Rb<sub>3</sub>CrO<sub>4</sub> in I-42m | PBE | volume 22 Å³/atom
Ti2VCo in Fm-3m | r2SCAN | net moment 0.5 μB/atom
CrV<sub>3</sub>AsSe<sub>3</sub> in Pm | r2SCAN | volume 18 Å³/atom
NiAuTe<sub>2</sub> in P-3m1, spin polarisation off | r2SCAN | volume 22 Å³/atom
tetragonal Ru<sub>2</sub>Sn<sub>3</sub> | HSE06 | calculated least direct gap 0.13 eV
Tb<sub>2</sub>S<sub>3</sub> in R-3c | r2SCAN | density 5.37 g/cm³ | energy above competing phases 24 meV/atom; vs measured: Tb2S3 (type A, Pnma): density = 6.35 g/cm³ (calculated (X-ray) density)
CaEu<sub>4</sub>Br<sub>4</sub>F<sub>6</sub> in I4mm | r2SCAN | energy of formation -3.4 eV/atom
Ca<sub>2</sub>Ni<sub>3</sub>Al in R-3m | r2SCAN | energy of formation -0.2 eV/atom
RbLaMg<sub>7</sub>As<sub>6</sub> in R3 | r2SCAN | density 3.83 g/cm³ | energy above competing phases 47 meV/atom | cohesive energy 3.16 eV/atom
Dy<sub>2</sub>CoRuO<sub>6</sub> in P2<sub>1</sub>/c | r2SCAN (remark: 4f levels left out) | calculated band gap 0.4 eV
Tl<sub>2</sub>Te in P-3m1 | r2SCAN+rVV10 | density 8.60 g/cm³ | cohesive energy 2.72 eV/atom; vs measured: Tl2Te (C2/c): cohesive energy = 2.22 eV per atom (heats of formation)
MgCr2SiO6 in P-1 | r2SCAN+U | energy of formation -2.7 eV/atom